Computed values

compound & space group & system & method & E$_{vac}$ − E$_{CBM}$ [eV] \\
\hline
CdHg$_{2}$S$_{2}$Se(010) slab & Cmc2$_{1}$, no. 36 & film thickness 10.9 Å & SG4 & 4.70 \\
AsNbO$_{5}$(100) slab & P4/n, no. 85 & film thickness 6.6 Å & r2SCAN+D3(BJ)-ATM+SOC & 5.05 \\